According to r2SCAN, CsLaAg2Hg2 (P-3m1) has a density of 7.67 g/cm³, an energy above competing phases of 41 meV/atom, a cohesive energy of 2.16 eV/atom and a states at Fermi level of 0.75 per eV per atom. At the r2SCAN, from the optical spectrum level, half-Heusler TiPdSb shows a plasma energy of the free electrons of 1.34 eV. According to linear response in PBEsol, YSc2S3 (P63/mmc) has an electron-phonon coupling λ of 0.50. According to r2SCAN, for the best-conducting or the mean polarisation, RbAu (I41/amd) has an energy of the lowest plasmon for the best-conducting or the mean polarisation of 2.80 eV. According to r2SCAN, CaIrB (Cmce) has a width of the hyperbolic range of photon energy of 0.00 eV, a chroma C* of 1, a lightness L* of 74, a redness a* of -1, a yellowness b* of -1 and a least plasma energy over polarisations of 1.42 eV. At the HSE06 level, Bi2UO6 (P-3m1) shows a theoretical band gap of 2.6 eV. At the HSE06 level, SrCdGe2O6 (R3) shows a theoretical least direct gap of 4.00 eV, a density of 6.10 g/cm³ and an energy above competing phases of 104 meV/atom. At the r2SCAN level, Ti2BeAlB (Amm2) shows a resistivity at 300 K of a square wire 8 nm wide in r2SCAN of 26.7 μΩ cm. At the r2SCAN level, Rh5CdZnIn37 (P4) shows a density of 7.67 g/cm³, an energy above competing phases of 23 meV/atom, a cohesive energy of 2.85 eV/atom and a states at Fermi level of 0.38 per eV per atom. At the r2SCAN level, 2H-LiTaS2 shows a net magnetic moment of 0.0 μB per atom. At the r2SCAN level, Ba2ZrSi2O8 (Immm) shows a density of 4.61 g/cm³, an energy above competing phases of 76 meV/atom and a cohesive energy of 6.50 eV/atom. According to r2SCAN, YAg2Si2 (I4/mmm) has a net magnetic moment of 0.0 μB per atom. According to PBEsol, quasi-harmonic to first order, ScAl2C2 (P-3m1) has a mean linear thermal expansion at 300 K by PBEsol of 7.9 10⁻⁶/K, a mean linear thermal expansion from 300 to 1000 K by PBEsol of 9.7 10⁻⁶/K, a mean Grüneisen parameter at 300 K by PBEsol of 1.46 and a thermal pressure coefficient at 300 K by PBEsol of 3.78 MPa/K. According to r2SCAN+rVV10, BaCu2Sb2 (P4/nmm) has a volume of 23 Å³ per atom. According to r2SCAN, Mo2CuAl2B2 (Cmmm) has a volume of 12 Å³ per atom. At the r2SCAN level, Mg2C2AsN3 (C2) shows an electronic permittivity of 3.85, a lowest optical vibration of 1 cm⁻¹, a highest vibration at Γ, with the longitudinal shift of 2392 cm⁻¹ and a total width of the hyperbolic ranges of 232 cm⁻¹. According to HSE06, on the structure from r2SCAN, CaHg2F4 (I4/mmm) has an electronic permittivity in HSE06 of 3.16. At the r2SCAN level, LiPdH (Pmm2) shows a formation energy of -0.4 eV per atom. At the r2SCAN level, AuSb8 (P-1) shows a volume of 30 Å³ per atom. At the r2SCAN level, Cd(OH)Br (Pnma) shows a formation energy of -1.2 eV per atom. According to PBE, LiIr2Be (Fm-3m) has a volume of 11 Å³ per atom. At the r2SCAN+D4 level, GaOCl (Pca21) shows a volume of 20 Å³ per atom. According to r2SCAN+rVV10, NdY2O3Br3 (P-3m1) (remark: 4f moments left out) has a net magnetic moment of 0.0 μB per atom. At the Boltzmann equation in PET-MAD, on a structure that the potential relaxed and DFT didn't level, CdBeF4 (I41/a) (temperature: 300) shows a share of the lattice thermal conductivity that is tunnelling between modes at 300 K by the Boltzmann equation in a learned potential of 10 %, a share of the heat-carrying phonons' scattering that is by four-phonon collisions at 300 K by the Boltzmann equation in a learned potential of 8 % and a free path beyond which half of the heat is carried at 300 K by the Boltzmann equation in a learned potential of 13.0 nm.